Simulation summary

When AuPd₂Zr (space group No. 139) is calculated with PBEsol, the N(E) within ~0.2 eV of EF is 0.327 states/eV per atom, the ⟨vF⟩ is 5.886 10⁵ m/s, the Voigt–Reuss–Hill shear modulus is 76.70 GPa, the Young's modulus (Voigt–Reuss–Hill average) is 202.7 GPa, the elastic stiffness c11 is 255.1 GPa and the elastic stiffness c12 is 163.3 GPa.
When K4TeSe (space group P4/mmm) is calculated with PBEsol+D3(BJ)-ATM, the volume per atom is 38.1 Å³ per atom.
We ran PBEsol on RhRuZnZr (space group No. 47) and found that its E_f is -0.54 eV/atom.
When BeF₆NaRb₂ (space group No. 225) is calculated with PET-MAD-S 1.6 (machine-learned potential), the bulk modulus is 48 GPa.
When HfN₄V₂W (space group No. 25) is calculated with r²SCAN+rVV10, the N(E) within ~0.2 eV of EF is 0.319 states/eV per atom.
We ran optB88-vdW on Al₂BaS₄ (space group No. 97) (remark: without LO-TO splitting) and found that its highest Γ-point phonon frequency is 501 cm⁻¹.
When GaMgNiSr (space group No. 160) is calculated with r2SCAN, the ρph(300 K) in the ab plane is 14.33 μΩ·cm, the c-axis resistivity due to electron-phonon scattering at 300 K is 87.72 μΩ·cm, the dimensionless electron–phonon coupling λel-ph is 0.337 and the mean free path of electrons at 300 K is 8.184 nm.
When Ca₂RuZn₃ (space group No. 166) is calculated with PBEsol (remark: without LO-TO splitting), the highest Γ-point phonon frequency is 220 cm⁻¹.
When AlGeNaO₄ (space group No. 82) (on the lattice of NaGaGeO4) is calculated with GW (G₀W₀@HSE06), the calculated electronic band gap is 7.63 eV.
We ran PBEsol on HSE06 bands + spin-orbit coupling on CdMg₂O₄Zn (space group No. 115) (+1% biaxial strain in the (001) plane) and found that its electron mobility averaged over all directions at 300 K is 159.0 cm2/V·s, its electron mobility μn (avg. in strained plane, T = 300 K) is 157.2 cm2/V·s and its out-of-plane component of the electron mobility μn under in-plane strain (300 K) is 162.6 cm2/V·s.
We ran HSE06 on HfTa₂W₃ (space group No. 38) (on the lattice of TiTa2W3) and found that its calculated electronic band gap is 0.00 eV.
We ran optPBE-vdW on Cu₂GeTe₃ (space group No. 8) and found that its N(E) within ~0.4 eV of EF is 0.297 states/eV per atom.
We ran PBEsol on AlZr (space group No. 164) and found that its c-axis resistivity due to electron-phonon scattering at 300 K is 122.5 μΩ·cm and its mean free path of electrons at 300 K is 2.822 nm. Experiment gives AlZr (Cmcm) a resistivity of 105 μΩ cm (293 K).
We ran PET-OMat-S+D3(BJ) (machine-learned potential) on Al₃As₂Sb (space group No. 119) (+0.75% biaxial strain in the (110) plane) and found that its E(ε) − E(0) is 0.753 meV/atom and its ⟨σ∥⟩ (tension positive) is 0.670 GPa.
When CsIrS₂ (space group No. 166) is calculated with HSEsol, the calculated electronic band gap is 0.00 eV.
When NbPd2 (space group Immm) is calculated with PBEsol, the N(E) within ~0.2 eV of EF is 0.609 states/eV per atom and the ⟨vF⟩ is 5.576 10⁵ m/s.
When chalcopyrite As₂BeSn is calculated with r2SCAN, the lowest zone-center optical phonon frequency (negative if imaginary) is 83.80 cm⁻¹, the mean κ_lat (T = 300 K) is 24.61 W/m·K, the lattice thermal conductivity κ⊥ (normal to c) at 300 K is 24.90 W/m·K, the c-axis component of the lattice thermal conductivity tensor at 300 K is 24.02 W/m·K and the isotopically pure lattice thermal conductivity κ_pure at 300 K, averaged over x, y and z is 26.29 W/m·K.
We ran PET-OMAD-S (machine-learned potential) on HgLiRbTe₂ (space group No. 119) and found that its elastic stiffness c44 is 6.81 GPa, its Poisson's ratio from the Hill-averaged bulk and shear moduli is 0.300, its speed of sound (longitudinal, polycrystalline) is 2.342 km/s, its vt (polycrystal) is 1.252 km/s and its Debye temperature ΘD from the average sound velocity is 132.6 K.
When HgMg₄STe₄ (space group No. 160) is calculated with HSE12, the volume per atom is 31.6 Å³ per atom.
We ran PET-OMat-S (machine-learned potential) on AlAs₂In₃Sb₂ (space group No. 156) and found that its lowest zone-center optical phonon frequency (negative if imaginary) is 24.65 cm⁻¹.
We ran optB88-vdW on KMg₄Sb₃ (space group No. 166) (+3% biaxial strain in the (0001) plane) and found that its E(ε) − E(0) is 12.94 meV/atom and its ⟨σ∥⟩ (tension positive) is 2.146 GPa.
When Au₃CaLu₂ (space group No. 123) is calculated with r2SCAN, the electrical resistivity at 300 K is 16.6 μΩ·cm.
When CsK₂RbS₂ (space group No. 99) is calculated with PBEsol, the lowest zone-center optical phonon frequency (negative if imaginary) is 39.67 cm⁻¹, the average ε∞ is 3.640, the long-wavelength index of refraction (isotropic average) is 1.908 and the birefringence (ne − no) is 0.052.
When Bi₃Nb₄Rh₄Sb (space group No. 215) is calculated with PBEsol, the volume per atom is 20.2 Å³ per atom.